## gaseous Ta((CH3)3CNH)Cl4
ωB97X-D3(BJ) results
dipole moment μ: 4.37 D

## reaction Ti(CH3CH(CH3)O)* + H* → Ti* + CH3CH(CH3)OH* on Al-terminated γ-TiAl(110)
harmonic transition-state theory on rev-vdW-DF2 results
remark: this method missed its lab check on barriers; the saddle is only one stage's, and another may be higher; DFT didn't follow the whole path
common logarithm of the rate constant of the forward reaction in s⁻¹ per site, at 200 °C and unit coverages: -11.4
common logarithm of the rate constant of the forward reaction in s⁻¹ per site, at 300 °C and unit coverages: -7.0
common logarithm of the rate constant of the forward reaction in s⁻¹ per site, at 400 °C and unit coverages: -3.9
log10 of the site-normalized backward rate constant in s⁻¹ at unit coverages, 300 °C: 9.7

## trivalent silicon defect bonded to three carbon atoms near the interface of SiO<sub>2</sub> on the polar faces of 4H-SiC, Si-face (0001) 4H-SiC under study at interface 1 with SiO<sub>2</sub>, defect depth 0.8 Å in the 4H-SiC
r2SCAN meta-GGA results
remark: one site in one model; one charge is only metastable; the same calculation in HSE06 failed its lab check
ε(0/-1) − E<sub>VBM</sub>, 4H-SiC: 2.67 eV

## breaking of the Si-Si bond by HF<sub>2</sub>⁻ in aqueous solution (silicon below its native oxide modeled as the cluster Si(OSiH<sub>3</sub>)(SiH<sub>3</sub>)<sub>2</sub>-SiH<sub>3</sub>), extra explicit H2O: 3, etchant: 1 mol/L, pathway: direct, no adduct
r²SCAN-D4/SMD//B3LYP-D4 results
remark: this method missed its lab check
free energy of the pre-reaction complex with respect to the isolated reactants at 25 °C: 30.7 kJ mol⁻¹
ΔG(TS1) vs. separated reactants (Si-F forms, Si-Si breaks, H transfer, 25 °C): 97.1 kJ mol⁻¹
Gibbs free energy change from the separated reactants to the bond-cleaved intermediate bearing a new group on the central atom at 25 °C: 79.7 kJ mol⁻¹
Gibbs free energy of the product complex relative to the separated reactants at 25 °C: -74.3 kJ mol⁻¹